First-principles data

Si–O bond cleavage in Si(OH)2F-OSiH3 (a cluster model of SiO2) by HF2⁻ in aqueous solution, no further explicit waters, etchant at 1 mol/L, associative path
functional: ωB97M-V/SMD//B3LYP-D4
remark: this method missed its lab check; the change with temperature is unreliable; with so few waters the barrier may be far off
Gibbs free energy of activation ΔG‡ at 80 °C for the greatest climb from the reactants or any previously reached minimum: 35.2 kJ/mol
log10 of the Eyring rate constant per bond (s⁻¹) at 80 °C and 1 M etchant: 7.7

aqueous cleavage of the Zn-O bond of Zn(OH)(H2O)2-OZn(OH)(H2O)2 (a cluster model of an oxide of In, Ga, Zn or Sn, such as IGZO or ITO) by two HF, reactants plus 3 explicit H2O, preformed etchant complex conc. 1 M, incoming group attaches to the metal first
functional: ωB97M-V/SMD//B3LYP-D4
remark: this method missed its lab check; the change with temperature is unreliable; the metal has fewer neighbors than in many solids, so may react far more easily than its film; the metal may hold too few waters; ωB97M-V's barriers on metals are below measured ones; forms with a further bridge, which can be much lower, were left out
Gibbs free energy of activation ΔG‡ at 80 °C for the greatest climb from the reactants or any previously reached minimum: 39.1 kJ/mol
lg(k/s⁻¹) per bond from Eyring theory at 80 °C and c(preassociated etchant) = 1 mol/L: 7.1

wet-etch step in which HF in water breaks the Si–Si bond of the SiH3-SiH3 model of silicon, 1 extra explicit H2O, 1 M etchant, direct path, no adduct
functional: ωB97M-V/SMD//B3LYP-D4
remark: this method missed its lab check; the change with temperature is unreliable; a structure keeps a stray imaginary mode
Gibbs free energy of activation ΔG‡ at 80 °C for the greatest climb from the reactants or any previously reached minimum: 152.8 kJ/mol
log10 of the Eyring rate constant per bond (s⁻¹) at 80 °C and 1 M etchant: -9.7

rupture of the Al-N linkage in the Al(NH2)2(NH3)-NHAl(NH2)2(NH3) cluster (a model of AlN) by H2O2 with its O-O bond intact, in water, 3 added explicit waters, c(etchant) = 1 mol/L, via initial addition of the new group to the metal
functional: ωB97M-V/SMD//B3LYP-D4
remark: this method missed its lab check; the change with temperature is unreliable; the metal has fewer neighbors than in many solids, so may react far more easily than its film; the metal may hold too few waters; ωB97M-V's barriers on metals are below measured ones; forms with a further bridge, which can be much lower, were left out
ΔG‡ at 80 °C (maximum rise in G from the reactants or any prior on- or off-path minimum): 52.3 kJ/mol
log10 of the Eyring rate constant per bond (s⁻¹) at 80 °C and 1 M etchant: 5.1

aqueous oxidation of the Si-Si bond of SiH(OSiH3)2-SiH3 (a cluster model of silicon's native oxide) by ClO⁻, 3 extra explicit H2O, [etchant] = 1 M, multistep oxidation pathway
functional: ωB97M-V/SMD//B3LYP-D4
remark: this method missed its lab check; the change with temperature is unreliable; only the oxidant's O transfer was searched, and its Cl transfer may be much faster
Gibbs free energy of activation ΔG‡ at 80 °C for the greatest climb from the reactants or any previously reached minimum: 46.9 kJ/mol
log10 of the Eyring rate constant per bond (s⁻¹) at 80 °C and 1 M etchant: 5.9

H3PO4-mediated hydrolysis of the Si-O bond in the Si(C6H5)(OH)2-OSiH3 cluster (low-k film or silane monolayer model) in aqueous solution, associative pathway, 3 additional explicit waters, etchant concentration 1 mol/L
functional: ωB97M-V/SMD//B3LYP-D4
remark: this method missed its lab check; the change with temperature is unreliable
Gibbs free energy of activation ΔG‡ at 80 °C for the greatest climb from the reactants or any previously reached minimum: 100.9 kJ/mol
log10 of the Eyring rate constant per bond (s⁻¹) at 80 °C and 1 M etchant: -2.1
Gibbs free energy of activation ΔG‡ at 160 °C for the greatest climb from the reactants or any previously reached minimum: 120.1 kJ/mol
log10 of the Eyring rate constant per bond (s⁻¹) at 160 °C and 1 M etchant: -1.5

the aqueous cleavage of the Si-O bond of Si(CH3)(OH)2-OSiH3 (a cluster model of a low-k organosilicate) by water, 4 further explicit waters, in pure water, associative path
functional: ωB97M-V/SMD//B3LYP-D4
remark: this method missed its lab check; the change with temperature is unreliable
Gibbs free energy of activation ΔG‡ at 80 °C for the greatest climb from the reactants or any previously reached minimum: 112.8 kJ/mol
log10 k (Eyring, per bond, k in s⁻¹, 80 °C, pure water): -3.8
Gibbs free energy of activation ΔG‡ at 160 °C for the greatest climb from the reactants or any previously reached minimum: 130.1 kJ/mol
log10 k (Eyring, per bond, k in s⁻¹, 160 °C, pure water): -2.7

reaction SiF3-OZr(OH)3 + HF (aqueous Si–O cleavage, Zr silicate cluster model), associative pathway, 3 additional explicit waters, etchant concentration 1 mol/L
functional: ωB97M-V/SMD//B3LYP-D4
remark: this method missed its lab check; the change with temperature is unreliable; the metal has fewer neighbors than in many solids, so may react far more easily than its film; the metal may hold too few waters; forms with a further bridge, which can be much lower, were left out
Gibbs free energy of activation ΔG‡ at 80 °C for the greatest climb from the reactants or any previously reached minimum: 46.4 kJ/mol
log10 of the Eyring rate constant per bond (s⁻¹) at 80 °C and 1 M etchant: 6.0